First-principles data

BiSbS$_3$, two-dimensional crystal
functional: DFT (PBEsol)
remark: doubtful
VBM depth below vacuum: 6.05 eV

InAl$_4$N$_5$ (space group R-3m, #166), -2.25% biaxial strain in the (0001) plane
functional: LDA (VWN)
CBM effective mass: 0.54 m₀

marcasite-type RuP$_2$ (space group Pnnm, #58)
functional: r2SCAN meta-GGA
Debye temperature (elastic): 668.7 K

wurtzite MgO (space group P6$_3$mc, #186)
functional: GLLB-SC
calculated bandgap: 6.93 eV
measured: MgO (magnesia, Fm-3m): band gap 7.8 eV

delta-AuSn
functional: r2SCAN meta-GGA
length of lattice vector a: 4.359 Å
c-axis length: 5.600 Å
crystallographic density D$_x$: 11.38 g/cm^3
avg. NN distance r$_{NN}$: 2.840 Å
minimum distance from Sn to its nearest neighbors: 2.880 Å
distance from tin to the furthest atom in its first coordination sphere: 2.880 Å
measured: a = 4.328, c = 5.523 Å (hexagonal), density 11.74 g/cm³ (δ, NiAs type)

Sn2S3Se (space group P3m1)
functional: PBE+D3(BJ)
density of electronic states g(E) within roughly 0.2 eV on either side of the Fermi level: 0.357 states/eV per atom

InGaSe$_2$ (space group R3m, #160)
functional: HSE06@PBE
remark: doubtful: the step to a band edge, which was taken from another method's bands, may not hold here
calculated bandgap: 0.75 eV

ScCu2InO4 (space group C2/m)
functional: PW91
calculated bandgap: 1.21 eV

rock salt ScN, +2.4% uniaxial strain along [110]
functional: DFT-LDA
calculated bandgap: 0.00 eV
measured: unstrained ScN (Fm-3m): band gap 0.9 eV

SnSi3Ge4 (space group P-43m)
functional: GFN1-xTB (tight binding)
empirical-model Hv: 4.811 GPa
longitudinal wave speed c$_L$ in a polycrystal: 5.250 km s⁻¹
speed of sound (shear waves, polycrystal): 2.736 km s⁻¹
Debye temperature (elastic): 315.7 K

MnPtCo6 (space group P4/mmm)
functional: DFT (PBEsol)
remark: not the ground state; doubtful
density of electronic states g(E) within roughly 0.2 eV on either side of the Fermi level: 1.530 states/eV per atom
spin polarization near E$_F$: -22.62 %

rock-salt BaTe (space group Fm-3m), +1.2% uniaxial strain along [001]
functional: GW (G₀W₀@PBE)
calculated bandgap: 2.66 eV